Simulation summary

Q: What does r2SCAN+rVV10 give for a film of MgTi2O5(110) on SrCO3(101)?
A: The work of separation is 0.77 J/m2, the minimum interfacial distance is 1.99 Å and the interfacial dipole energy is 0.20 eV.

Task: estimate the r2SCAN+rVV10 result for a film of Mn3Ga(001) on MnTiO3(01-12).
Answer: minimum interfacial distance 1.99 Å and interfacial dipole energy 0.60 eV